At the AM05+SOC level, cubic Hf<sub>3</sub>AlC (#221) (on the lattice of Ti3AlC) shows a density of states within about 0.2 eV of the Fermi level of 0.347 states/eV per atom. At the DFT-LDA level, hexagonal TiReSe<sub>4</sub> (#187) shows a density of states within about 0.2 eV of the Fermi level of 0.753 states/eV per atom and a largest spin moment on one atom of 0.000 μB. At the rev-vdW-DF2 level, rhombohedral PbSi<sub>4</sub>CGe<sub>4</sub> (#160) (at 4 GPa) shows a density of states within about 0.2 eV of the Fermi level of 0.233 states/eV per atom. At the DFT-LDA level, Ge (Ia-3) shows a density of states within about 0.2 eV of the Fermi level of 0.229 states/eV per atom. According to DFT (PBEsol), trigonal WMo<sub>3</sub>N<sub>4</sub> (#164) (-0.75% uniaxial strain along [0001]) has a density of states within about 0.2 eV of the Fermi level of 0.358 states/eV per atom, an energy relative to the unstrained cell of 1.365 meV/atom and a uniaxial stress, positive in tension of -5.569 GPa. At the DFT (PBEsol) level, orthorhombic GeZrCSn (#25) shows a density of states within about 0.2 eV of the Fermi level of 0.461 states/eV per atom and a mean Fermi velocity of 4.582 10⁵ m/s. According to rev-vdW-DF2, trigonal GeSiCSn (#156) (at 2 GPa) has a density of states within about 0.2 eV of the Fermi level of 0.182 states/eV per atom. According to DFT-LDA, tetragonal RhPtAl<sub>2</sub> (#123) has a density of states within about 0.2 eV of the Fermi level of 0.397 states/eV per atom and a mean Fermi velocity of 6.249 10⁵ m/s. According to DFT (PBEsol), ReRu (P3m1) (+1.5% biaxial strain in the (0001) plane) has a density of states within about 0.2 eV of the Fermi level of 0.759 states/eV per atom, an energy relative to the unstrained cell of 13.50 meV/atom and a mean in-plane stress, positive in tension of 10.24 GPa. According to DFT (PBE), tetragonal TiNb<sub>3</sub>Co<sub>4</sub> (#123) (+2% biaxial strain in the (001) plane, other dimensions held) has a density of states within about 0.2 eV of the Fermi level of 0.874 states/eV per atom, a spin polarisation near the Fermi level of 42.31 %, a largest spin moment on one atom of 1.366 μB, an energy relative to the unstrained cell of 12.72 meV/atom and a mean in-plane stress, positive in tension of 7.439 GPa. At the rSCAN level, B20 NiSi (P213) (+2.4% biaxial strain in the (001) plane) shows a density of states within about 0.2 eV of the Fermi level of 0.284 states/eV per atom. At the DFT (PBEsol) level, cubic MgAgZnGe (#216) shows a density of states within about 0.2 eV of the Fermi level of 0.457 states/eV per atom and a mean Fermi velocity of 9.784 10⁵ m/s.